Simulation summary

CuScSnS3 (space group Cmcm) was studied in r²SCAN, where its nearest neighbours (Cu–S) equals 2.28 Å, its nearest neighbours (Sc–S) equals 2.61 Å and its nearest neighbours (Sn–S) equals 2.91 Å.
Within r2SCAN+U+rVV10, Cs2CoCl4 (space group Pnma) is found to have a nearest neighbours (Co–Cl) of 2.26 Å and a nearest neighbours (Cs–Cl) of 3.43 Å.
Within r2SCAN+rVV10, C17H12N2 (space group P-1) is found to have a nearest neighbours (C–H) of 1.08 Å, a nearest neighbours (C–N) of 1.16 Å and a nearest neighbours (C–C) of 1.37 Å.
K2Mg(CO3)2 (space group R-3m) was studied in r²SCAN, where its nearest neighbours (C–O) equals 1.29 Å, its nearest neighbours (Mg–O) equals 2.09 Å and its nearest neighbours (K–O) equals 2.73 Å.
MgMnP2O7 (space group P-1) was studied in r2SCAN+U, where its nearest neighbours (P–O) equals 1.51 Å, its nearest neighbours (Mg–O) equals 2.04 Å and its nearest neighbours (Mn–O) equals 2.11 Å.
Within r²SCAN, RbNbO3 (space group P4mm) is found to have a nearest neighbours (Nb–O) of 1.78 Å and a nearest neighbours (Rb–O) of 2.90 Å.
Within r²SCAN, CuAu6Zn5 (space group Cmmm) is found to have a nearest neighbours (Au–Zn) of 2.69 Å and a nearest neighbours (Cu–Au) of 2.70 Å.
Within r²SCAN, Hf2NbC3 (space group Immm) is found to have a nearest neighbours (Nb–C) of 2.27 Å and a nearest neighbours (Hf–C) of 2.29 Å.